compound  symmetry  system  experiment  functional  remark  result
cubic titanium trifluoride  -  Mn<sub>Ti</sub> defect, 1 in 8  -  DFT-PBEsol  -  density of states within about 0.4 eV of the Fermi level 0.450 states/eV per atom; spin polarisation near the Fermi level 88.80 %; net spin moment of the cell 11 μB; largest spin moment on one atom 4.262 μB
trigonal AgAl<sub>5</sub>  P-3m1  (10-10)-oriented surface, 7.4 Å film  -  DFT-PBEsol  doubtful  density of states within about 0.2 eV of the Fermi level 0.379 states/eV per atom
hexagonal Ag<sub>3</sub>Cu  P-6m2  (11-20)-oriented surface, 7.0 Å film  -  HSEsol  doubtful: the cells may differ in a second way, such as a distortion that only some of them made, so their differences needn't come from the stated change  work function 4.31 eV
monoclinic ZrMnIr  C2/m  Ti<sub>Mn</sub> defect, 1 in 12  -  SOGGA  -  density of states within about 0.4 eV of the Fermi level 0.941 states/eV per atom; spin polarisation near the Fermi level -2.87 %; largest spin moment on one atom 2.237 μB
Ti2AlN  P63/mmc  (10-10) surface, 5.1 Å film  bulk Ti2AlN (MAX phase, P63/mmc): band gap = 0 eV (a metal, no gap)  DFT-r2SCAN  -  calculated band gap 0.00 eV
Ag2Al2S3O  C2  -  -  MACE-MPA-0 (machine-learned potential)  doubtful: the cell and its end members may not have kept one structure  energy of mixing from AgAlS2 and AgAlO2 in the I-42d structure 12.58 meV/atom
monoclinic NaSnF<sub>2</sub>Cl  P2<sub>1</sub>/m  (001)-oriented surface, 7.7 Å film  -  DFT-HSE06  -  ionization potential 6.58 eV
LiInSi2O6  C2/c  (001) surface, 7.6 Å film  -  vdW-DF  doubtful: it includes the strain energy of another functional's geometry  surface energy 1.45 J/m2